crystal; system; method; remark; E_CBM - E(0/-) [eV]; E_CBM - E(-/2-) [eV]; E(0/-) - E_VBM [eV]; E(-/2-) - E_VBM [eV]
oxygen interstitial (O_i) in low-density amorphous InGaZnO₄, density 5.53 g/cc; site with a peroxide configuration at q = 0, O–Ga = 1.91 Å and O–Zn = 2.02 Å on one O, O–Zn = 1.90 Å and O–In = 2.20 Å on the other; HISS; "a learned potential made the glass; not checked against measurements, and a related check on crystals missed; a single hole may be bound too weakly; one site in one model; includes a lasting rearrangement of the glass; a lower form of another sort isn't counted"; 1.01; 2.00; 2.49; 1.50